Q: What does DFT-PBE give for neutral Li on the Mn site in tetragonal LiMn2Se4 (space group I41/amd, no. 141) (supercell of 28 atoms)?
A: The mean radial shift ⟨Δr⟩ of the defect's first neighbours (negative if inward) is 0.128 Å and the largest displacement magnitude among host-lattice atoms is 0.234 Å.

Task: estimate the DFT-PBE result for a neutral O vacancy (site 2 of 4) in NaLiI6O16 (space group P-4) (24-atom cell).
Answer: mean radial shift ⟨Δr⟩ of the defect's first neighbours (negative if inward) -0.057 Å and largest displacement magnitude among host-lattice atoms 0.540 Å

Q: What does PBE+D3(BJ) give for a neutral Se-site vacancy (site 7 of 7) in monoclinic W4Se7Te (space group Pm, no. 6) (supercell of 24 atoms)?
A: The mean radial shift ⟨Δr⟩ of the defect's first neighbours (negative if inward) is -0.081 Å and the largest displacement magnitude among host-lattice atoms is 0.138 Å.

Task: estimate the DFT-r2SCAN result for a neutral Hf-site vacancy in tetragonal HfZrO4 (space group P-4m2, no. 115) (supercell of 24 atoms).
Answer: mean radial shift ⟨Δr⟩ of the defect's first neighbours (negative if inward) 0.028 Å and largest displacement magnitude among host-lattice atoms 0.277 Å

Q: What does DFT (LDA) give for a neutral Sc vacancy (site 1 of 2) in Y2Sc3N5 (space group R-3m) (30-atom cell)?
A: The mean radial shift ⟨Δr⟩ of the defect's first neighbours (negative if inward) is 0.171 Å and the largest displacement magnitude among host-lattice atoms is 0.174 Å.

Q: What does DFT-PBE give for a neutral Ti vacancy (site 1 of 2) in HfTi4N5 (space group C2/m) (30-atom cell)?
A: The mean radial shift ⟨Δr⟩ of the defect's first neighbours (negative if inward) is 0.077 Å and the largest displacement magnitude among host-lattice atoms is 0.143 Å.

Q: What does DFT-r2SCAN give for a neutral Ta-on-Hf antisite in HfTaNbC3 (space group I4mm) (30-atom cell)?
A: The mean radial shift ⟨Δr⟩ of the defect's first neighbours (negative if inward) is -0.034 Å and the largest displacement magnitude among host-lattice atoms is 0.035 Å.

Q: What does DFT-r2SCAN give for neutral In on the As site (site 2 of 2) in monoclinic In5NP2As2 (space group Cm, no. 8) (supercell of 30 atoms)?
A: The mean radial shift ⟨Δr⟩ of the defect's first neighbours (negative if inward) is 0.115 Å and the largest displacement magnitude among host-lattice atoms is 0.288 Å.

Q: What does DFT-PBEsol give for a neutral N-site vacancy (next to 4 Al and 2 Ga) in tetragonal GaAlN2 (space group P4/mmm, no. 123) (32-atom supercell at +0.8% (001) epitaxial strain)?
A: The mean radial shift ⟨Δr⟩ of the defect's first neighbours (negative if inward) is 0.026 Å and the largest displacement magnitude among host-lattice atoms is 0.131 Å.

Task: estimate the DFT-PBE result for a neutral Mo-on-Ti antisite in TiMoC2 (space group R-3m) (28-atom cell).
Answer: mean radial shift ⟨Δr⟩ of the defect's first neighbours (negative if inward) 0.012 Å and largest displacement magnitude among host-lattice atoms 0.041 Å

Q: What does DFT-PBE give for neutral In on the Ga site in rhombohedral InGaAl2O6 (space group R3, no. 146) (supercell of 40 atoms)?
A: The mean radial shift ⟨Δr⟩ of the defect's first neighbours (negative if inward) is 0.109 Å and the largest displacement magnitude among host-lattice atoms is 0.142 Å.

Task: estimate the DFT-r2SCAN result for a neutral Y-site vacancy (site 2 of 2) in monoclinic Sc4Y3N7 (space group C2/m, no. 12) (supercell of 42 atoms).
Answer: mean radial shift ⟨Δr⟩ of the defect's first neighbours (negative if inward) 0.161 Å and largest displacement magnitude among host-lattice atoms 0.175 Å

Task: estimate the DFT-PBEsol result for a neutral O-site vacancy (site 6 of 6) in trigonal MgZnO2 (space group P3m1, no. 156) (supercell of 36 atoms).
Answer: mean radial shift ⟨Δr⟩ of the defect's first neighbours (negative if inward) -0.225 Å and largest displacement magnitude among host-lattice atoms 0.313 Å

Task: estimate the DFT-PBE result for a neutral Nb-site vacancy in tetragonal NbO2 (space group I41/a, no. 88) (supercell of 24 atoms).
Answer: mean radial shift ⟨Δr⟩ of the defect's first neighbours (negative if inward) 0.155 Å and largest displacement magnitude among host-lattice atoms 0.441 Å

Q: What does DFT-PBEsol give for a neutral In vacancy in YScIn2N4 (space group Pmmm) (32-atom cell)?
A: The mean radial shift ⟨Δr⟩ of the defect's first neighbours (negative if inward) is 0.145 Å and the largest displacement magnitude among host-lattice atoms is 0.180 Å.

Task: estimate the DFT-PBEsol result for a neutral Ag-site vacancy (site 2 of 2) in monoclinic Ag3In2BiO6 (space group C2/m, no. 12) (supercell of 36 atoms).
Answer: mean radial shift ⟨Δr⟩ of the defect's first neighbours (negative if inward) 0.077 Å and largest displacement magnitude among host-lattice atoms 0.149 Å

Task: estimate the DFT-PBE result for neutral Al on the In site in monoclinic InAlO3 (space group C2/m, no. 12) (supercell of 30 atoms).
Answer: mean radial shift ⟨Δr⟩ of the defect's first neighbours (negative if inward) -0.181 Å and largest displacement magnitude among host-lattice atoms 0.246 Å

Task: estimate the r2SCAN+D3(BJ) result for a neutral Se-on-S antisite in Hf3SSe2Te3 (space group P3m1) (36-atom cell).
Answer: mean radial shift ⟨Δr⟩ of the defect's first neighbours (negative if inward) 0.039 Å and largest displacement magnitude among host-lattice atoms 0.044 Å

Q: What does DFT-PBE give for a neutral As-on-In antisite (next to 4 N) in In3N2As (space group P63mc) (36-atom cell)?
A: The mean radial shift ⟨Δr⟩ of the defect's first neighbours (negative if inward) is -0.030 Å and the largest displacement magnitude among host-lattice atoms is 0.239 Å.

Q: What does DFT-PBEsol give for a neutral Sn-site vacancy (site 1 of 2) in orthorhombic Sn2GeSiO8 (space group Cmm2, no. 35) (supercell of 24 atoms)?
A: The mean radial shift ⟨Δr⟩ of the defect's first neighbours (negative if inward) is 0.072 Å and the largest displacement magnitude among host-lattice atoms is 0.128 Å.

Q: What does DFT-PBEsol give for neutral Hf on the Ta site (site 1 of 2) in monoclinic HfTa4C5 (space group C2/m, no. 12) (supercell of 30 atoms)?
A: The mean radial shift ⟨Δr⟩ of the defect's first neighbours (negative if inward) is 0.029 Å and the largest displacement magnitude among host-lattice atoms is 0.038 Å.

Task: estimate the DFT-PBEsol result for a neutral As-site vacancy (next to 4 Al) in monoclinic In2Al3As5 (space group Cm, no. 8) (supercell of 30 atoms).
Answer: mean radial shift ⟨Δr⟩ of the defect's first neighbours (negative if inward) -0.173 Å and largest displacement magnitude among host-lattice atoms 0.499 Å